Simulation summary

1. L12 Rh3Ta, platinum replacing tantalum, 1 out of 8: v2-sregTM density of states within about 0.4 eV of the Fermi energy 0.778 states/eV per atom
2. antifluorite IrK2Br6, neutral potassium self-interstitial, 36-atom supercell: HSE12s density of states within about 0.4 eV of the Fermi energy 0.602 states/eV per atom
3. RhV3Hf2 (space group R-3m): LAK density of states within about 0.4 eV of the Fermi energy 0.710 states/eV per atom
4. D022 Pt3V: LDA+SOC density of states within about 0.4 eV of the Fermi energy 1.031 states/eV per atom, largest atomic spin magnetic moment 0.286 μ_B, max. abs. orbital moment on a single atom 0.037 μ_B; vs measured: Pt3V (phase not stated): ordered moment = 1 μB (for V, 1.7 K, atomically ordered)
5. CoFe6Ge (space group R-3m): DFT-r2SCAN density of states within about 0.4 eV of the Fermi energy 0.494 states/eV per atom, spin polarization near EF -31.80 %, largest atomic spin magnetic moment 2.948 μ_B
6. WTiP2 (space group P-3m1), neutral titanium self-interstitial, 36-atom supercell: rVV10 density of states within about 0.4 eV of the Fermi energy 0.485 states/eV per atom
7. AlRu2Sc3 (space group P4/mmm): DFT-PBEsol density of states within about 0.4 eV of the Fermi energy 0.511 states/eV per atom
8. Ba5SbP2 (space group Fmmm), arsenic replacing phosphorus, 1 out of 8: DFT-HSE06 density of states within about 0.4 eV of the Fermi energy 0.431 states/eV per atom
9. Cu3Ni2Y2 (space group C2/m): DFT (LDA) density of states within about 0.4 eV of the Fermi energy 0.597 states/eV per atom
10. Pt6PdAl (space group P4/mmm): WC density of states within about 0.4 eV of the Fermi energy 0.939 states/eV per atom
11. Zr4Mg3 (space group P6_3/m): DFT-r2SCAN density of states within about 0.4 eV of the Fermi energy 0.812 states/eV per atom
12. AlPd3 (space group P4/mbm): WC density of states within about 0.4 eV of the Fermi energy 0.619 states/eV per atom
13. Co2FeScC (space group P4/mmm), nickel replacing cobalt, 1 out of 12: DFT-HSE06 density of states within about 0.4 eV of the Fermi energy 0.211 states/eV per atom, spin polarization near EF -3.61 %, total magnetization of the cell 29.05 μ_B, largest atomic spin magnetic moment 2.475 μ_B
14. VWN2 (space group P3m1), Ni substituting for V (site 3 of 3), 1 in 12: DFT-HSE06 density of states within about 0.4 eV of the Fermi energy 0.318 states/eV per atom
15. enargite-type Cu3SbS4, silicon replacing antimony, 1 out of 4: SOGGA density of states within about 0.4 eV of the Fermi energy 0.321 states/eV per atom
16. Ag3MgCa4 (space group P4/mmm), lithium replacing silver (site 2 of 3), 1 out of 12: DFT-HSE06 density of states within about 0.4 eV of the Fermi energy 0.637 states/eV per atom
17. Cu3AlS4 (space group I-42m): r2SCAN+D3(BJ)-ATM density of states within about 0.4 eV of the Fermi energy 0.597 states/eV per atom
18. NbHf3N4 (space group R-3m), bismuth replacing niobium, 1 out of 4: DFT (LDA) density of states within about 0.4 eV of the Fermi energy 0.330 states/eV per atom
19. Cu4BaP2 (space group R-3m): DFT-PBEsol density of states within about 0.4 eV of the Fermi energy 0.280 states/eV per atom
20. L12 Co3Ta (space group Pm-3m), sodium replacing tantalum, 1 out of 8: rev-vdW-DF2 density of states within about 0.4 eV of the Fermi energy 1.296 states/eV per atom
21. CuBaO2 (space group P4/mmm): GAM density of states within about 0.4 eV of the Fermi energy 0.378 states/eV per atom
22. CuAl2-type NiTa2, germanium replacing nickel, 1 out of 8: DFT-r2SCAN density of states within about 0.4 eV of the Fermi energy 0.798 states/eV per atom
23. Al4RhLa2Ge2 (space group C2/m): DFT-PBEsol density of states within about 0.4 eV of the Fermi energy 0.439 states/eV per atom
24. IrV6Ge (space group Pm-3), neutral iridium vacancy, 32-atom supercell: DFT-HSE06 density of states within about 0.4 eV of the Fermi energy 0.774 states/eV per atom